HfF<sub>4</sub> in the amorphous phase, ligand transfer F* + SiCl2(CH3)2 → Cl* + SiFCl(CH3)2, which hands Cl to a top Hf atom (originally bonded to 6 F), periodic surface cell, 1.39 nm² in area by r2SCAN+rVV10 (remark: not checked against measurements; one site of one small amorphous model) => energy of the most strongly bound state found (relative to the separated reactants) -1.25 eV, reaction energy (from the most strongly bound state found to the separated products) 0.96 eV
F-terminated β-Ga<sub>2</sub>O<sub>3</sub>(010) (11.6 F/nm²), ligand transfer F* + AlCl(CH3)2 → Cl* + AlF(CH3)2, which hands Cl to a top Ga atom (originally bonded to 3 F and 2 O), periodic surface cell, 1.37 nm² in area by RPBE//r2SCAN+rVV10 (remark: not checked against measurements; the surface is metastable, as it has a lower form) => energy of the most strongly bound state found (relative to the separated reactants) -1.46 eV
fluorinated w-ZnO(10-10) (11.9 F/nm²), ligand transfer F* + Al(CH3)3 → CH3* + AlF(CH3)2, which hands CH3 to a top Zn atom (originally bonded to 4 F and 1 O), periodic surface cell, 1.34 nm² in area by r2SCAN+rVV10 (remark: not checked against measurements; the surface is metastable, as it has a lower form) => energy of the most strongly bound state found (relative to the separated reactants) -2.47 eV, reaction energy (from the most strongly bound state found to the separated products) 1.93 eV
α-AlF<sub>3</sub>(01-12), five-coordinated site, ligand transfer F* + SiHCl(CH3)2 → Cl* + SiHF(CH3)2, which hands Cl to a top Al atom (originally bonded to 5 F), periodic surface cell, 1.92 nm² in area by r2SCAN+rVV10 (remark: not checked against measurements) => energy of the most strongly bound state found (relative to the separated reactants) -1.73 eV